[HSE06 ΔSCF on r2SCAN+rVV10 geometries] fluorinated wurtzite-phase ZnO(10-10) carrying 11.9 F/nm², Xe atom (in FXe; bonded to F, and to O of the surface) of reacted XeF2 (split into FXe (on O) and F (on Zn)), coverage 0.75 per nm² (remark: its lab check passed, but had no case like this; the surface is metastable, as it has a lower form; other products may be lower; less sure, as electrons probably drifted into a level that the hole pulls down): Xe 3d5/2 core-level binding energy (CLBE, from the surface's pre-adsorption vacuum level, aligned to one measured peak) = 678.57 eV